When a 2D slab of alpha-ClHfN (2L) is calculated with PBE+D3(BJ), the cleavage energy is 0.2 J/m^2.
We ran DFT (LDA) on the (110) facet of S2TiZr (space group P4mm) (slab thickness = 9.8 Å) and found that its E_vac − EF is 3.7 eV.
When a 2D slab of Hf2S10Zr3 (space group C2/m) (2L) is calculated with vdW-DF-cx, the EA is 5.3 eV.
We ran DFT (PBE) on O6ScSr2V (space group I4/m) and found that its unit cell dimension a is 5.587 Å, its c-axis lattice parameter is 7.983 Å, its mass per unit volume is 4.894 g cm⁻³, its mean NN distance is 2.062 Å and its avg. distance from Sr to its 12 NNs is 2.809 Å.
When neutral Va_V in zircon-type LuO4V (supercell of 36 atoms) is calculated with DFT (r2SCAN), the net spin magnetisation per cell is 5 μB and the maximum site-projected spin moment is 1.086 μB.
When the (110) surface of zinc-blende ZnS (space group F-43m) (11.4 Å film) is calculated with DFT (PBEsol), the specific surface energy is 0.5 J/m^2.
When the (111) surface of vacancy-ordered double perovskite Rb2TiCl6 (space group Fm-3m) (17.7 Å film) is calculated with SCAN, the ionization potential (IP) is 7.1 eV.
We ran DFT (PBE) on the (10-10) surface of HfZr2N3 (space group P-3m1) (8.4 Å film) and found that its mean NN distance is 2.157 Å, its film thickness t from the outermost nuclear positions is 7.087 Å and its shortest interatomic distance is 2.031 Å.
When the (11-20) facet of Cd2SSe (space group P3m1) (slab thickness = 8.6 Å) is calculated with hybrid DFT (HSE06), the ionization potential (IP) is 6.6 eV.
When GeSi3TiZr (space group C2) is calculated with DFT (PBEsol), the shortest interatomic distance is 2.595 Å.
When AsNbPTa (space group Imm2) is calculated with SevenNet-l3i5 (machine-learned potential), the formation energy is -0.8 eV atom⁻¹.
We ran DFT (LDA) on Ge7Mn6Ni16 (space group Fm-3m) (remark: doubtful: the average over energy may be far from the value at the Fermi level itself, and can even change the other way) and found that its spin polarization ratio near the Fermi energy is -11.59 %.
We ran DFT (PBEsol) on the (11-20) facet of GaIn2P3 (space group P3m1) (slab thickness = 4.1 Å) and found that its specific surface energy is 0.6 J/m^2.
When Y_Hf in C15 HfV2 (1 of 8 replaced) is calculated with DFT (PBEsol), the N(E) within ~0.4 eV of EF is 1.701 states/eV per atom.
When Mn_Ti (next to 5 N) in CNNbTi (space group P-6m2) (16.7% Mn-doped) is calculated with DFT (PBEsol), the N(E) within ~0.4 eV of EF is 0.470 states/eV per atom, the spin polarization ratio near the Fermi energy is -7.94 % and the maximum site-projected spin moment is 2.408 μB.
We ran HSE06@PBE on AlGa4P5 (space group I-4) and found that its calculated smallest direct gap is 2.733 eV.